Calculated properties

At the GGA-PBEsol level, Co₂PdNi₄ (I4mm, tetragonal) shows a D(E) averaged from about 0.2 eV below to about 0.2 eV above EF of 1.331 states/eV per atom, a near-EF spin polarization of -75.86 % and a maximum local spin moment of 1.797 μB. At the revTPSS level, LiVPO₅ (Pnma, orthorhombic) shows a net spin moment of 0.12 Bohr magnetons per atom.